formula	space group	system	functional	remark	result
diamond cubic Si	Fd-3m	C on Si's site next to interstitial O, charge 0, Cs symmetry, local vibrational mode: the 2nd highest of 5	r2SCAN	-	harmonic frequency ω 687 1/cm; harmonic vibrational frequency (64-site supercell, single k-point) 684 1/cm; harmonic LVM frequency (defect carbon as ¹³C instead of ¹²C) 669 1/cm; harmonic vibrational frequency with silicon-30 substituted for silicon-28 at a site 1.61 Å from the defect's oxygen atom 684 1/cm
monoclinic HfO2	P21/c	interstitial O next to interstitial O, charge +1, at a 3-fold site of O, C1 symmetry, local vibrational mode: the 2nd highest of 2	PBEsol at r2SCAN's lattice	its lab check passed, but had no case like this	harmonic frequency ω 907 1/cm
α-cristobalite SiO2(101) surface with 4.9 single silanol groups per nm²	-	band of the C-C stretch of CH bonded to two C and Hf (mixed with the skeletal bend at HfH bonded to five C, N and O; the lower in wavenumber of 2 such; one mode per cell) at the reacting site after the step O-Hf(C5H5)(NMe2)2* → O-HfH(C5H5)(NMe2)* + MeN=CH2 (earlier: HfCp(NMe2)3 binds at O-H and loses NMe2 as HNMe2), 1.6 nm² cell	rev-vdW-DF2	such values missed their lab check in r2SCAN+rVV10; the product may have lower forms	harmonic frequency ω 1124 1/cm
β-Si3N4(0001) with 6.0 NH2/nm² and 6.0 NH/nm²	-	band of the rock of CH3 bonded to N (the 3rd highest in wavenumber of 4 such; 4 modes per cell) at the reacting site after the step N-H* + HfCp(NMe2)3 → N-Hf(C5H5)(NMe2)2* + HNMe2, 1.5 nm² cell	rev-vdW-DF2	such values missed their lab check in r2SCAN+rVV10; the product may have lower forms	mean harmonic wavenumber weighted by IR intensity 1041 1/cm